Calculated properties

At the HSE level, Hg2(HF)(OH)2F2 in P21 shows a calculated band gap of 3.01 eV.
At the r²SCAN level, Cu3ScS3 in R-3 shows a density of 4.85 g/cm³, an energy above competing phases of 9 meV/atom and a cohesive energy of 4.44 eV/atom.
According to r2SCAN+rVV10, zirconium diiodide in P6₃/mmc, no. 194 has a density of 6.20 g/cm³ and a cohesive energy of 3.99 eV/atom.
According to r²SCAN, Hf₂NiGe₂PS in P4/nmm, no. 129 has a volume of 15.9 Å³ per atom.
At the r²SCAN level, Ti₄CuO₂ in Cmcm, no. 63 shows a net magnetic moment of 0.00 μB per atom.
At the GGA-PBEsol level, Ca₃Pt₂ in P4/mbm, no. 127 shows a formation energy of -0.76 eV per atom.
According to HSE, Mg₂Ta₂V₂O₉ in P3̄c1, no. 165 has a largest atomic moment of 2.13 μB, a magnetisation of 0.00 T and a lead of parallel spins over the best other order of -41 meV per magnetic atom.
According to r2SCAN+rVV10, vanadium pentafluoride in I4, no. 79 has a formation energy of -2.92 eV per atom. In the lab, VF5 (orthorhombic, Pnma) shows a formation enthalpy of -1481 kJ/mol.